Computed values

DFT-HSE06 predicts that B on Si's site with added H near the interface of pseudomorphic Si0.75Ge0.25 on Si(001) (at a depth of 7.6 Å in the Si0.75Ge0.25 from interface 1) (remark: one site in one model) has a net magnetic moment (spin only) in charge state 0 of 0.00 Bohr magnetons.
DFT-HSE06 predicts that the C_Si–F complex near the interface between SiO2 and the polar faces of 4H-SiC (interface 1 (SiO2 on the silicon face, (0001), of 4H-SiC), 3.2 Å into the 4H-SiC) (remark: one site in one model) has a net magnetic moment (spin only) in charge state +3 of 0.00 Bohr magnetons.
DFT-HSE06 predicts that a V_O complex with 2 N replacing 2 neighboring O, near the a-HfO2/a-InGaZn4O7 interface (0.6 Å from interface 1 on the amorphous InGaZn4O7 side) (remark: one site in one model; the defect moves or rebonds away from this site) has a net magnetic moment (spin only) in charge state +6 of 0.00 Bohr magnetons.
DFT-HSE06 predicts that O-deficient site (V_O) with added N close to the a-HfO2/a-Al2O3 interface (0.1 Å from interface 1 on the amorphous Al2O3 side) (remark: one site in one model) has a net magnetic moment (spin only) in charge state +2 of 1 Bohr magnetons, a N–O bond length, the shortest bond of the N atom, in charge state +2 of 1.338 angstrom, an intrinsic atomic orbital (IAO) partial charge of N in charge state +2 of -0.32 e and a Hirshfeld spin moment of the N atom carrying the most spin, charge state +2 of 0.56 Bohr magnetons.
HSE06-D3(BJ) on r2SCAN+rVV10 geometries gives one HF molecule on free-standing graphene with a four-atom hole (one C and its three neighbours) (noncovalently adsorbed) a net magnetic moment of 1 Bohr magnetons.
DFT-HSE06 gives an As-vacancy defect near the interface of pseudomorphically strained Al0.25Ga0.75As on GaAs(001) (in GaAs, 9.2 Å from interface 1, bonded to 4 Ga atoms) (remark: one site in one model) a net magnetic moment (spin only) in charge state +3 of 0.00 Bohr magnetons and a minimum Ga–Ga distance across the vacancy (q = +3) of 4.85 angstrom.
DFT-HSE06 gives V_O with 2 added H near the a-HfO2/a-SiO2 interface (1.2 Å from interface 1 on the amorphous HfO2 side) (remark: one site in one model; the passivant doesn't stay bonded at the defect) a net magnetic moment (spin only) in charge state +3 of 1 Bohr magnetons and a Hirshfeld spin moment of the Hf atom carrying the most spin, charge state +3 of 0.41 Bohr magnetons.
DFT-HSE06 gives Hf on In's site near the interface of amorphous HfO2 on amorphous In2O3 (3.0 Å into the amorphous In2O3 from interface 1, at a site bonded to 6 O) (remark: one site in one model) a net magnetic moment (spin only) in charge state +3 of 0.00 Bohr magnetons, a Hf–O bond length, the shortest bond of the Hf atom, in charge state +3 of 2.010 angstrom and an intrinsic atomic orbital (IAO) partial charge of Hf in charge state +3 of 1.62 e.
r2SCAN+rVV10 gives one H2 molecule on free-standing monolayer 1H-MoS2 with two neighbouring S vacancies in the upper face (dissociated and chemisorbed) (remark: one such state, which may not be the lowest) a net magnetic moment of 2 Bohr magnetons.
DFT-HSE06 predicts that a Ge vacancy near the SiO2/Si0.5Ge0.5(001) interface (Si0.5Ge0.5 strained to Si) (3.7 Å from interface 1 on the Si0.5Ge0.5 side, at a site with 1 Ge and 3 Si nearest neighbours) (remark: one site in one model) has a net magnetic moment (spin only) in charge state 0 of 0.00 Bohr magnetons and a minimum Si–Si distance across the vacancy (q = 0) of 2.61 angstrom.
DFT-HSE06 gives Ga vacancy (V_Ga) near the heterojunction of pseudomorphic Al0.5Ga0.5N with GaN(0001) (6.2-Å depth in GaN relative to interface 1, (0001) (Ga-polar) GaN face adjoining Al0.5Ga0.5N, bonded to 4 N atoms) (remark: one site in one model) a net magnetic moment (spin only) in charge state -3 of 0.00 Bohr magnetons and a minimum N–N distance across the vacancy (q = -3) of 3.49 angstrom.
DFT-HSE06 gives an O vacancy near the interface of SiO2 on Si(111) (4.5 Å into the amorphous SiO2 from interface 1, at a site bonded to 2 Si) (remark: one site in one model) a net magnetic moment (spin only) in charge state 0 of 0.00 Bohr magnetons and a minimum Si–Si distance across the vacancy (q = 0) of 2.43 angstrom.
DFT-HSE06 predicts that nitrogen on the oxygen site near the Al2O3/Al0.25Ga0.75N(0001) interface (2.8 Å deep in a-Al2O3 on Ga-face Al0.25Ga0.75N (0001), interface 1, 4 Al neighbours) (remark: one site in one model) has a net magnetic moment (spin only) in charge state +2 of 1 Bohr magnetons, a N–O bond length, the shortest bond of the N atom, in charge state +2 of 1.371 angstrom, an intrinsic atomic orbital (IAO) partial charge of N in charge state +2 of -0.35 e and a Hirshfeld spin moment of the N atom carrying the most spin, charge state +2 of 0.61 Bohr magnetons.
DFT-HSE06 gives a Ge vacancy near the SiO2/Si0.75Ge0.25(110) interface (Si0.75Ge0.25 strained to Si) (in Si0.75Ge0.25, 2.6 Å from interface 2, bonded to 4 Si atoms) (remark: one site in one model) a net magnetic moment (spin only) in charge state -2 of 0.00 Bohr magnetons and a minimum Si–Si distance across the vacancy (q = -2) of 2.52 angstrom.
DFT-HSE06 predicts that Si_Hf near the o-Hf0.5Zr0.5O2(100)/a-SiO2 interface (layer: amorphous SiO2, distance from interface 1: 0.1 Å, bonded atoms: 6 O) (remark: one site in one model) has a net magnetic moment (spin only) in charge state 0 of 0.00 Bohr magnetons, a Si–O bond length, the shortest bond of the Si atom, in charge state 0 of 1.610 angstrom and an intrinsic atomic orbital (IAO) partial charge of Si in charge state 0 of 1.78 e.
DFT-HSE06 predicts that a V_N–2H complex near the interface of Si3N4 on the polar GaN faces (6.0 Å from the Si3N4/N-face GaN(000-1) interface (interface 2), on the GaN side) (remark: one site in one model; its depth differs with its charge) has a net magnetic moment (spin only) in charge state +3 of 0.00 Bohr magnetons.
DFT-HSE06 predicts that a Ga vacancy near the interface of SiO2 on the polar faces of GaN (0.6 Å into the GaN from interface 1, the Ga face, (0001), of GaN against SiO2, at a site bonded to 3 N + 1 O) (remark: one site in one model) has a net magnetic moment (spin only) in charge state +1 of 0.00 Bohr magnetons and a minimum N–N distance across the vacancy (q = +1) of 1.09 angstrom.
r2SCAN+rVV10 predicts that a single Re atom on free-standing 1H-MoS2 monolayer with a double O_S substitution at one S column (at the preferred binding site) has a total spin magnetic moment of 1 Bohr magnetons.
rev-vdW-DF2 on r2SCAN+rVV10 geometries gives one F atom on free-standing monolayer h-BN with a 21.8° tilt grain boundary of pentagons and heptagons containing B–B bonds (at the permeation transition state, relaxed defect with two inequivalent sides, one labeled upper) (remark: bonds of the sheet break open) a net magnetic moment of 1 Bohr magnetons.
rev-vdW-DF2 on r2SCAN+rVV10 geometries predicts that one Br atom on free-standing graphene with a divacancy (as landed) (remark: the spin state depends on the k-mesh) has a net magnetic moment of 0.00 Bohr magnetons.
DFT-HSE06 predicts that In on Si's site near the interface of amorphous SiO2 on amorphous InGaZnO4 (model 2) (1.6 Å into the amorphous SiO2 from interface 1, at a site bonded to 4 O) (remark: one site in one model) has a net magnetic moment (spin only) in charge state -1 of 0.00 Bohr magnetons, an In–O bond length, the shortest bond of the In atom, in charge state -1 of 1.978 angstrom and an intrinsic atomic orbital (IAO) partial charge of In in charge state -1 of 1.36 e.
DFT-HSE06 gives interstitial H near the interface of SiO2 on the polar faces of Al0.25Ga0.75N (3.6 Å into amorphous SiO2 from interface 2, N face (000-1) of Al0.25Ga0.75N against SiO2, bonded to 1 O at charge +1 and to 1 Ga at charge -1) (remark: one site in one model) a net magnetic moment (spin only) in charge state +1 of 0.00 Bohr magnetons, a H–O bond length, the shortest bond of the H atom, in charge state +1 of 0.976 angstrom and an intrinsic atomic orbital (IAO) partial charge of H in charge state +1 of 0.43 e.
DFT-HSE06 predicts that Co_Hf in free-standing monolayer 1T-HfSe2 (remark: such sites, shapes and spins missed their lab check) has a net spin magnetic moment (q = -2) of 3 Bohr magnetons, a d_min(Co–Se) in charge state -2 of 2.68 angstrom and a Bader charge on Co (q = -2) of 0.95 e.
DFT-HSE06 predicts that interstitial Si near the interface of Si4O5N2 on Si(001) (0.3 Å into the amorphous Si4O5N2 from interface 1, bonded to 1 N + 3 Si at charge +2, bonded to 1 O + 2 Si at charge -2) (remark: one site in one model; the defect moves or rebonds away from this site) has a net magnetic moment (spin only) in charge state +2 of 0.00 Bohr magnetons, a Si–N bond length, the shortest bond of the Si atom, in charge state +2 of 1.778 angstrom and an intrinsic atomic orbital (IAO) partial charge of Si in charge state +2 of 0.39 e.